Simulation summary

Q: What does r2SCAN give for La2IrGa2 in C2/m, No. 12?
A: The N(EF) is 0.75 per eV per atom.

Q: What does r2SCAN give for MgSiB in R3m, No. 160?
A: The N(EF) is 0.17 per eV per atom.

Task: estimate the r2SCAN result for Ca2NiRhN2 in Pmmm, No. 47.
Answer: N(EF) 0.42 per eV per atom

Task: estimate the r2SCAN result for ScIrPtAl in F-43m, No. 216.
Answer: N(EF) 0.54 per eV per atom

Task: estimate the r2SCAN result for Pr9Ga4 in I4/m, No. 87.
Answer: N(EF) 0.81 per eV per atom

Q: What does r2SCAN give for Ca2UPuN4 in P2/m?
A: The N(EF) is 0.19 per eV per atom.

Q: What does r2SCAN give for MgPdPt in Pm, No. 6?
A: The N(EF) is 0.39 per eV per atom.

Task: estimate the r2SCAN result for Ru5Ga6 in Immm.
Answer: N(EF) 0.64 per eV per atom

Q: What does r2SCAN give for Rb3Li2GaF9 in P-3m1?
A: The N(EF) is 0.23 per eV per atom.

Q: What does r2SCAN give for VMoSi in P-62m, No. 189?
A: The N(EF) is 0.31 per eV per atom.

Task: estimate the r2SCAN result for Y8CP3Se4 in R-3m, No. 166.
Answer: N(EF) 0.31 per eV per atom

Task: estimate the r2SCAN result for HfZrCo2Zn in Imm2, No. 44.
Answer: N(EF) 0.53 per eV per atom

Task: estimate the r2SCAN result for CaTiPt2Al in I-4m2, No. 119.
Answer: N(EF) 0.81 per eV per atom

Q: What does r2SCAN give for V2WMo in F-43m, No. 216?
A: The N(EF) is 0.89 per eV per atom.

Q: What does r2SCAN give for MoP in P-6m2, No. 187?
A: The N(EF) is 0.37 per eV per atom.

Q: What does r2SCAN give for HfCu2Au in Pmmn, No. 59?
A: The N(EF) is 0.47 per eV per atom.

Task: estimate the r2SCAN result for CoPt3 in P4/mmm.
Answer: N(EF) 0.77 per eV per atom

Q: What does r2SCAN give for Y3Mg3PdCuGa in P-6?
A: The N(EF) is 0.83 per eV per atom.

Task: estimate the r2SCAN result for HoRhGe2 in Immm, No. 71.
Answer: N(EF) 0.24 per eV per atom

Task: estimate the r2SCAN result for BaMg2Rh in Cmcm.
Answer: N(EF) 0.60 per eV per atom

Task: estimate the r2SCAN result for Sc3PtGa3 in C2/m, No. 12.
Answer: N(EF) 0.48 per eV per atom

Task: estimate the r2SCAN result for Ti4TaMo in C2/m, No. 12.
Answer: N(EF) 1.19 per eV per atom

Q: What does r2SCAN give for BaRh5As2 in Immm?
A: The N(EF) is 0.45 per eV per atom.

Q: What does r2SCAN give for MgGa in Pmma, No. 51?
A: The N(EF) is 0.29 per eV per atom.

Q: What does r2SCAN give for SrZnGe2 in Cmcm, No. 63?
A: The N(EF) is 0.26 per eV per atom.

Q: What does r2SCAN give for Y2IrIn8 in P4/mmm, No. 123?
A: The N(EF) is 0.36 per eV per atom.

Q: What does r2SCAN+rVV10 give for La3SiSb in Cmmm, No. 65?
A: The N(EF) is 0.45 per eV per atom.

Task: estimate the r2SCAN+U result for Sr3Fe2GeO9 in P-3m1, No. 164.
Answer: N(EF) 0.18 per eV per atom

Q: What does r2SCAN give for Sr6Mg2In in Fmmm, No. 69?
A: The N(EF) is 0.86 per eV per atom.

Q: What does r2SCAN give for V2Cr3 in I4/mmm, No. 139?
A: The N(EF) is 0.77 per eV per atom.

Task: estimate the r2SCAN result for Hf2Pd2Cu2InAl in P-4m2, No. 115.
Answer: N(EF) 0.36 per eV per atom

Task: estimate the r2SCAN result for Pa3Ru2RhGa3 in P-62m, No. 189.
Answer: N(EF) 0.69 per eV per atom